First-principles data

| compound | symmetry | theory | atomic volume [Å³/atom] |
|---|---|---|---|
| InAg2SbSe4 | I-4m2, no. 119 | r2SCAN meta-GGA | 23.1 |